According to DFT (r2SCAN), TaNbNi3 [P21/m] (2 + 2 superlattice) has an energy of formation of -0.24 eV per atom.

According to DFT-PBEsol, PdPt2NiSiGe [No. 156] (1 + 1 superlattice) has an energy of formation of -0.51 eV per atom.

At the DFT-PBEsol level, MoCrNi [No. 74] shows an energy of formation of 0.03 eV per atom.

According to vdW-DF3-opt1, Sr2Pd4ZnGe3 [No. 115] (remark: doubtful: it includes the strain energy of another functional's geometry) has an energy of formation of -0.71 eV per atom.

At the DFT (r2SCAN) level, In2SeS [P4/nmm] (2 + 2 superlattice) shows an energy of formation of -0.55 eV per atom.

At the MACE-MPA-0 (machine-learned potential) level, Cr2Ru3Rh3Zn4 [No. 47] (1 + 1 superlattice) shows an energy of formation of -0.11 eV per atom.

According to DFT (r2SCAN), SrCaPt4Sb4 [P4/nmm] (2 + 2 superlattice) has an energy of formation of -0.82 eV per atom.

At the rMS-RPBEl level, KRbTiCl5 [Pmmm] (1 + 1 superlattice) (remark: doubtful: it includes the strain energy of another functional's geometry) shows an energy of formation of -1.76 eV per atom.